- amorphous In-Ga-Zn oxide (In:Ga:Zn = 2:1:2), Ga atom (bonded to 4 O; 3.65 Å from the defect) at interstitial H (charge -1; as H on metal; nearest metals Ga at 1.7 Å, In at 1.8 Å, Zn at 3.0 Å, In at 3.0 Å and Zn at 3.1 Å): HSE06 on r2SCAN geometries (remark: such values missed their lab check; a learned potential made the glass; usually not the lowest form at this charge; includes a lasting rearrangement of the glass) C_Q(⁷¹Ga) -4.9 MHz
- β-Ga2O3 (space group C2/m), Ca on Ga's site next to Fe on Ga's site, in its lowest form at each charge: r²SCAN (remark: not checked against measurements) Ω_rel for q = +1 with EF at the valence-band maximum 8.0 Å3, V_rel (q = +1, EF = CBM) 15.2 Å3
- 4H-SiC (space group P63mc), Ba on C's site, 4H polytype, hexagonal (h) C site, charge +2, 2 unpaired electrons, no free-carrier scattering, 1e20 defects/cm³, 300 K, relaxation-time approximation: r2SCAN + T-matrix and Boltzmann transport (remark: this method missed its lab check on dopants that give free carriers; the defect's scattering is probably a little low; leaves out scattering by the defect's spin or reorientation) frequency up to which the spectral thermal conductivity integrates to 50% of κ_lat 4.7 THz, Λph at 50% cumulative κph 170 nm
- Al2 As1 Sb1 (space group P-4m2), Bi atom occupying an Al lattice site, alloy with an ordered atomic arrangement: HSE (remark: spin-orbit coupling matters here, and is left out) charge-state transition level (0/+1) referenced to the VBM 0.58 eV, charge-state transition level (0/+1) under the CBM 0.76 eV